Simulation summary

Compound, Symmetry, System, Theory, Remark, Result
TiN(111) with a mixed O/OH termination (O:OH = 2:1) filling all sites of the next N layer, -, "C atom (bonded to H, O and C, and to Ti of the surface) of intact adsorbed benzaldehyde, coverage 1.08 × 10¹⁴ cm⁻²", RPBE ΔSCF on r2SCAN+rVV10 geometries, "its lab check passed, but had no case like this; an idealized termination; a bond of the surface opens", C 1s XPS peak position on a Fermi-referenced binding-energy scale calibrated with one measured line 284.85 eV
"InGaZnO4 (amorphous, low density, 5.53 g/cm³)", -, "Zn atom (neighbours O at 1.89, 1.97 and 2.02 Å; H at 1.65 Å; nearest metal Ga at 3.16 Å; 1.65 Å from the defect) at interstitial H (charge -1; as H on metal; nearest metals Zn at 1.7 Å, In at 1.9 Å, Ga at 3.1 Å, Ga at 3.4 Å and Zn at 3.4 Å)", LAK on r2SCAN geometries, such values missed their lab check; a learned potential made the glass; usually not the lowest form at this charge, ⁶⁷Zn quadrupolar coupling constant C_Q 14.7 MHz; quadrupolar asymmetry 0.71
α-quartz silica, "P3221, No. 154", "C–K complex (C_O–K_i), charge 0, C1 symmetry, local vibrational mode: the 2nd highest of 2, in a phonon gap", PBEsol at r2SCAN's lattice, "its lab check passed, but had no case like this; may lie within the host's longitudinal optical band", harmonic frequency 901 1/cm
fluorinated α-Al2O3(0001) with 15.3 F/nm², -, "ligand transfer F* + HCOOH → HCOO* + HF, which hands HCOO to a top Al atom (originally bonded to 3 O and 3 F), periodic surface cell, 1.37 nm² in area", RPBE//r2SCAN+rVV10, not checked against measurements; the ligand ends on another atom, "E_rxn, isolated reactants to isolated products 1.02 eV"